Formula  Case  Theory  Remark  Increase in infrared intensity per cell (equivalent single line of the same height) [km/mol]
α-cristobalite SiO2(101) with 4.9 NH2 per nm²  gain peak (mostly the symmetric N-H stretch of hydrogen-bonded NH2 bonded to Si) in the infrared difference spectrum (after less before, reacting groups only, field normal to the surface, 20 cm-1 line width) of the step N-H* + Hf(NEtMe)4 → N-Hf(NEtMe)3* + HNEtMe, 1.6 nm² cell  r2SCAN+rVV10  not checked against measurements; one of several forms of this termination; the product may have lower forms  63
β-Si3N4(0001) (NH2: 6.0 nm⁻², NH: 6.0 nm⁻²)  gain peak (mostly the C-H stretch of CH3 bonded to O) in the infrared difference spectrum (after less before, reacting groups only, field normal to the surface, 20 cm-1 line width) of the step N-H* + Hf(OMe)4 → N-Hf(OMe)3* + MeOH, cell covering 1.5 square nanometres  r2SCAN+rVV10  not checked against measurements; the product may have lower forms  88
otherwise H-terminated Si(110)  gain peak (mostly the Si-H stretch of SiH bonded to Ge) in the infrared difference spectrum (after less before, reacting groups only, field normal to the surface, 20 cm-1 line width) of the step SiH2Cl* → SiH* + HCl(g) (at two bonded surface atoms (Ge-SiH2Cl and Ge-H)), cell covering 1.3 square nanometres  r2SCAN+rVV10  not checked against measurements; this method's intensities are noisy on Si and Ge, and weak ones by twofold or more; the product may have lower forms  5.0
AlN(10-10) surface with each top-layer Al capped by one NH2 and each top-layer N by one H  gain peak (mostly the antisymmetric C-H stretch of CH3 bonded to Si; the higher in wavenumber of 2 such) in the infrared difference spectrum (after less before, reacting groups only, field normal to the surface, 20 cm-1 line width) of the step N-H* + SiMe3(NMe2) → N-SiMe3* + HNMe2, cell covering 0.9 square nanometres  r2SCAN+rVV10  not checked against measurements; the product may have lower forms  7.1